DFT-HSE06 gives a neutral Ge vacancy (6-fold site) in Pt2NiGe4 (R-3m) (28-atom cell, from the pure elements) (remark: doubtful: it includes the strain energy of another functional's geometry) a defect formation energy of 1.83 eV.
DFT-PBEsol gives the neutral barium self-interstitial (Ba_i) in BaRhBiO6 (P312, trigonal) (vs. pure elements, 27 atoms/cell) a defect formation energy of -4.24 eV.
PBEsol+D3(BJ) gives neutral antisite sulfur on the tin sublattice (SSn) (site 3 of 4) in SnSSe (P3m1, trigonal) (vs. pure elements, 36 atoms/cell) (remark: doubtful: it includes the strain energy of another functional's geometry) a defect formation energy of 1.88 eV.
DFT-PBEsol gives the neutral oxygen self-interstitial (O_i) in Sr2Sb2O2S3 (C2/m, monoclinic) (vs. pure elements, 27 atoms/cell) a defect formation energy of -1.02 eV.
r2SCAN+SOC gives a neutral Si vacancy in PtPdSi (Pnma) (24-atom cell, from the pure elements) (remark: doubtful: it includes the strain energy of another functional's geometry) a defect formation energy of 2.68 eV.
DFT-PBEsol gives a neutral magnesium vacancy (VMg) (9-fold site) in Mg8Pd2Sn3 (Cmmm, orthorhombic) (vs. pure elements, 26 atoms/cell) a defect formation energy of 0.74 eV.
r2SCAN+rVV10 gives a neutral Zr-on-Pt antisite in ZrPtS3Se (P3m1) (24-atom cell, from the pure elements) (remark: doubtful: it includes the strain energy of another functional's geometry) a defect formation energy of -2.89 eV.
PET-OMAD-S (machine-learned potential) predicts that a neutral selenium vacancy (VSe) (next to 1 Cd and 3 Mg) in ordered Mg0.2Cd0.4Zn0.4Se (R3m, rhombohedral) (vs. pure elements, 40 atoms/cell) has a defect formation energy of 3.18 eV.
PET-OMat-S (machine-learned potential) predicts that a neutral copper interstitial (Cu_i) in Cd3HgZn2Te6 (P3m1, trigonal) (vs. pure elements, 36 atoms/cell) has a defect formation energy of 1.21 eV.
SevenNet-l3i5 (machine-learned potential) predicts that a neutral Te vacancy (next to 3 Sb) in ScSbSeTe2 (C2/m) (30-atom cell, from the pure elements) (remark: doubtful: it includes the strain energy of another functional's geometry) has a defect formation energy of 0.90 eV.
PET-OMat-S (machine-learned potential) gives a neutral xenon interstitial (Xe_i) in BeAl2Te4 (I-4, tetragonal) (vs. pure elements, 35 atoms/cell) a defect formation energy of 4.46 eV.
PBEsol+D3 predicts that a neutral lithium vacancy (VLi) (4-fold site) in ordered LiCdP0.5Sb0.5 (R3m, rhombohedral) (vs. pure elements, 24 atoms/cell) (remark: doubtful: it includes the strain energy of another functional's geometry) has a defect formation energy of 1.60 eV.